Computed values

Task: estimate the harmonic transition-state theory on optB88-vdW//rev-vdW-DF2 result for the surface reaction CH3CH(CH3)OH_ads → CH3CH(CH3)O_ads + H_ads on Ru(0001) with 4.9 × 10¹⁴ cm⁻² of preadsorbed C2H5 (1.02 nm² cell) (remark: the same calculation in rev-vdW-DF2 missed its lab check on clean surfaces' barriers; the layer has a lower arrangement that the search missed; the search may have missed a lower arrangement of the layer; any barrier to entering the layer is left out; may be too fast, as any rise to the separated fragments isn't counted).
Answer: log10 γ (reaction probability per gas-phase collision with the surface, no blocking by the layer, 300 °C) -2.8